{"compound": "MgO", "space_group": "Fm-3m", "system": "under uniaxial tension along [111], all other stress components relaxed", "method": "PBEsol", "σ_true at 1% tensile strain [GPa]": 3.35, "σ_true at 2.5% tensile strain [GPa]": 8.34, "σ_true at 5% tensile strain [GPa]": 16.5, "σ_true at 7.5% tensile strain [GPa]": 24.2, "σ_true at 10% tensile strain [GPa]": 31.5, "σ_true at 12.5% tensile strain [GPa]": 38.3}
{"compound": "InP", "space_group": "F-43m", "system": "under uniaxial strain perpendicular to (100), in-plane lattice parameters fixed", "method": "RPBE", "σ_true at 1.2% tensile strain [GPa]": 0.95, "σ_true at 3% tensile strain [GPa]": 2.35, "σ_true at 6% tensile strain [GPa]": 4.51, "σ_true at 9% tensile strain [GPa]": 6.50, "σ_true at 12% tensile strain [GPa]": 8.29, "σ_true at 15% tensile strain [GPa]": 9.86}
{"compound": "Ru", "space_group": "P63/mmc", "system": "in uniaxial strain normal to (10-10), lateral lattice held", "method": "RPBE", "σ_true at 1.2% tensile strain [GPa]": 6.12, "σ_true at 3% tensile strain [GPa]": 14.2, "σ_true at 6% tensile strain [GPa]": 25.1, "σ_true at 9% tensile strain [GPa]": 33.0, "σ_true at 12% tensile strain [GPa]": 38.5}
{"compound": "Rh", "space_group": "Fm-3m", "system": "uniaxial tension along [111] superimposed on a constant hydrostatic tensile stress of 2 GPa, other stress components relaxed, stress and strain relative to the hydrostatic state", "method": "PBEsol", "remark": "past the first instability in r2SCAN", "σ_true at 25% tensile strain [GPa]": 40.2}